First-principles data

PBEsol predicts that GeLiRh$_{2}$ [Fm-3m] has a lattice constant a of 5.836 Å.

LDA gives a rocksalt (RS) AlN supercell with substitutional doping of 8.33 Mg per 100 cations and 8.33 O per 100 anions (stress-free, one quasi-random Al44Mg4N44O4 cell) (remark: not checked against measurements) an a of 4.028 Å.

HSE06 gives Dy-doped wurtzite GaN with Dy on 8.33% of cation sites (stress-free, one quasi-random Ga44Dy4N48 cell) (remark: not checked against measurements) an a of 3.240 Å and a lattice parameter c of 5.218 Å.

LDA predicts that layered hexagonal AlN (layers constrained to be planar) doped with 18.8% Ca on the cation sublattice and charge-compensated by 6.25% vacancies on the N sublattice (stress-free, one quasi-random Al39Ca9N45 cell) (remark: not checked against measurements) has an a of 3.364 Å and a lattice parameter c of 4.325 Å.

r2SCAN gives a random wurtzite Ga0.917B0.083N alloy an a of 3.130 Å, a lattice constant c of 5.106 Å, an average B-N nearest-neighbor distance of 1.660 Å and an average Ga-N nearest-neighbor distance of 1.943 Å.

LDA gives La,Ge-codoped polar orthorhombic (Pca2_1) ZrO$_{2}$ with La on 6.25% and Ge on 3.12% of the cation sites and compensating vacancies on 1.56% of the O sites (stress-free, one quasi-random Zr29La2GeO63 cell) (remark: not checked against measurements) an a of 5.217 Å, a unit-cell edge b of 5.057 Å and a lattice parameter c of 5.083 Å.

RPBE predicts that Ag$_{3}$Pt [Pm-3m] has a lattice constant a of 4.1376 Å.

r2SCAN+rVV10 gives the 180° domain wall on (10-10) in wurtzite Al0.667Sc0.333N (the zigzag inversion boundary IDB*, one random arrangement of 216 sites) an a-axis lattice constant of the single-domain state of 3.264 Å and a single-domain lattice parameter c of 4.986 Å.